Calculated properties

compound, space group, system, theory, remark, result
SrYAgSe3, P2_1/m, "(100) face, slab thickness = 8.0 Å", TASK, -, conduction band minimum below the vacuum level 3.31 eV
YScCr2O8, I-4m2, -, DFT-LDA, -, "near-Fermi-level density of states (DOS, window half-width ≈ 0.4 eV) 0.422 states/eV per atom; spin polarization near E_F 81.12 %; maximum site-projected spin moment 0.821 Bohr magnetons"
Zr2AuZn, P4/mmm, -, GGA-PBEsol, -, "near-Fermi-level density of states (DOS, window half-width ≈ 0.2 eV) 0.973 states/eV per atom; Fermi velocity averaged over the Fermi surface 3.558 10⁵ m/s; G_H 33.05 GPa; Young's modulus (Voigt–Reuss–Hill average) 91.07 GPa; elastic stiffness c11 133.8 GPa; elastic stiffness c12 108.7 GPa"
LaNi2In, Pmma, "Hg_In defect, substituted fraction x = 1/8", AM05, -, "near-Fermi-level density of states (DOS, window half-width ≈ 0.4 eV) 0.695 states/eV per atom"
Cd2Zn3STe4, R3m, -, PET-OMAD-S (machine-learned potential), without LO-TO splitting, highest-frequency Γ mode without LO–TO splitting 301 cm⁻¹
Pd2NiAu3Sn6, C2/m, "(110) face, slab thickness = 8.1 Å", SOGGA, -, work function Φ 4.38 eV
Nb2CN, P3m1, "(11-20) face, slab thickness = 7.7 Å", GGA-PBEsol, -, "near-Fermi-level density of states (DOS, window half-width ≈ 0.2 eV) 0.512 states/eV per atom"
PbCd2ZnSe4, Cm, "(010) surface, 8.5 Å film", GGA-PBEsol, -, specific surface energy 0.20 J/m²